Calculated properties

formula & symmetry & case & theory & remark & lowest optical phonon at the zone centre (negative if imaginary) [cm⁻¹] \\
\hline
Si-II & - & uniaxial strain ε = -2.4% along [110] & PET-OMAD-S (machine-learned potential) & - & 144.1 \\
Ge$_{3}$C$_{5}$ & P$\bar{4}$3m, no. 215 & - & SevenNet-0 (machine-learned potential) & - & 203.1 \\
ScGaAl4N6 & P3m1 & - & SevenNet-0 (machine-learned potential) & - & 79.27 \\
VWO$_{5}$ & Pmn2$_{1}$, no. 31 & - & CHGNet 0.3.0 (machine-learned potential) & - & 23.41 \\
EuGe2-type BaSi$_{2}$ & - & sheared by +3% between the [11$\bar{2}$0] and [0001] axes & DFT (PBE) & - & 124.9 \\
KBiTe2 & R-3m & -0.8% biaxial strain in the (0001) plane & DFT (PBE) & - & 63.13 \\
wurtzite GaP & P6$_{3}$mc, no. 186 & - & DFT (LDA) & - & 74.01 \\
BaCaTi$_{2}$O$_{6}$ & I4mm, no. 107 & - & rigid-ion Morse (force field) & doubtful: it relaxed to a cell whose proportions differ from the given one's by over 8% & 45.27 \\
W3Mo5N8 & C2/m & - & DFT (PBEsol) & - & 82.64 \\
GeSi$_{11}$C$_{2}$ & R3m, no. 160 & - & PET-OMat-S (machine-learned potential) & - & 57.48 \\
SnSiO$_{4}$ & C2, no. 5 & - & MACE-MPA-0 (machine-learned potential) & - & 45.12 \\
NiAs-type TiAs & - & (0001) in-plane biaxial strain of -0.8% & PET-MAD-S 1.6 (machine-learned potential) & - & 187.7 \\
SiP2O7 & P63/m & -1.5% biaxial strain in the (0001) plane & DFT (PBEsol) & - & 92.30 \\
In4PAs3 & Cmm2 & +2.4% biaxial strain in the (100) plane & DFT (PBE) & - & 50.34 \\
tetragonal WSi$_{2}$ & - & - & PW91 & - & 247.7 \\
NbZrTi$_{2}$Si$_{4}$ & Pm, no. 6 & - & MACE-MPA-0 (machine-learned potential) & - & 128.1 \\
trigonal Te & P3121 & -1% biaxial strain in the (10-10) plane & DFT (LDA) & - & 78.72 \\
GdGa2AlO6 & Cm & - & MACE-MPA-0 (machine-learned potential) & - & 62.56 \\
Ag$_{2}$AuCl$_{3}$ & P$\bar{3}$m1, no. 164 & - & SevenNet-l3i5 (machine-learned potential) & - & -97.65 \\
NaLaSn$_{2}$O$_{6}$ & P4/mmm, no. 123 & - & DFT (PBE) & - & -78.74 \\
Y3NTe3 & P-62m & - & PET-OMat-S (machine-learned potential) & - & 61.59 \\
BeZn$_{3}$Te$_{4}$ & P3m1, no. 156 & sheared by +3.6% between the [1$\bar{1}$00] and [0001] axes & DFT (PBEsol) & - & 32.85 \\
YAlN$_{2}$ & P$\bar{4}$m2, no. 115 & - & PET-MAD-S 1.6 (machine-learned potential) & - & 259.6 \\
NiFeSb & F$\bar{4}$3m, no. 216 & - & DFT (LDA) & not the ground state & 174.1 \\
Zr$_{2}$AlBiTe$_{2}$ & P$\bar{4}$m2, no. 115 & - & MACE-MPA-0 (machine-learned potential) & - & 69.28 \\
3C-SiC & F$\bar{4}$3m, no. 216 & (001) in-plane biaxial strain of -3% & MACE-MPA-0+D3(BJ) (machine-learned potential) & - & 784.1 \\
TaNb$_{5}$C$_{5}$ & Cm, no. 8 & - & PET-OMat-S (machine-learned potential) & - & 148.7 \\
IrRhNiAl$_{3}$ & P3m1, no. 156 & - & MACE-MPA-0 (machine-learned potential) & - & 131.6 \\
InAuO & P4/mmm, no. 123 & - & DFT (PBEsol) & - & -43.55 \\
Ge2 Si2 Ta1 Zr1 & C2 & - & MACE-MPA-0 (machine-learned potential) & - & 110.1 \\
WMoS2Te2 & P-6m2 & at 6 GPa & MACE-MPA-0+D3(BJ) (machine-learned potential) & - & 32.53 \\
CdZnSSe & P3m1, no. 156 & - & vdW-DF & - & 30.73 \\